Computed values

PBEsol+DMFT gives BaFeRhP2 [I-4m2] a largest lasting magnetic moment of any d shell in the paramagnetic regime of 0.188 μ_B and a largest instantaneous d-shell magnetic moment of 1.753 μ_B.

PBEsol+DMFT gives gallium on the tin site (Ga_Sn) in MnCo2Sn [Fm-3m] (25% Ga) a largest lasting magnetic moment of any d shell in the paramagnetic regime of 3.564 μ_B and a largest instantaneous d-shell magnetic moment of 3.707 μ_B.

PBEsol+DMFT gives a neutral copper vacancy (V_Cu) in CaCuO2 [Cmcm] (32-atom cell) a largest lasting magnetic moment of any d shell in the paramagnetic regime of 0.468 μ_B and a largest instantaneous d-shell magnetic moment of 0.892 μ_B.

PBEsol+DMFT predicts that Ta3Nb4C3N4 [P3m1] has a largest lasting magnetic moment of any d shell in the paramagnetic regime of 0.119 μ_B and a largest instantaneous d-shell magnetic moment of 1.630 μ_B.

PBEsol+DMFT gives NiAs-type titanium monosulfide a largest lasting magnetic moment of any d shell in the paramagnetic regime of 0.209 μ_B and a largest instantaneous d-shell magnetic moment of 1.622 μ_B.

PBEsol+DMFT predicts that CrMn2Ni(110) [P4/mmm] (8.2 Å film) has a largest lasting magnetic moment of any d shell in the paramagnetic regime of 3.314 μ_B and a largest instantaneous d-shell magnetic moment of 3.531 μ_B.

PBEsol+DMFT gives titanium on the platinum site (Ti_Pt) in L12 Pt3Al (8.33% Ti) a largest lasting magnetic moment of any d shell in the paramagnetic regime of 0.075 μ_B and a largest instantaneous d-shell magnetic moment of 1.520 μ_B.

PBEsol+DMFT gives Ag3CuCo2Sn2 [R-3m] a largest lasting magnetic moment of any d shell in the paramagnetic regime of 0.402 μ_B and a largest instantaneous d-shell magnetic moment of 1.388 μ_B.